First-principles data

formula; symmetry; method; density of states within about 0.4 eV of the Fermi level [states/eV per atom]
YTaN2; R-3m; r²SCAN; 0.322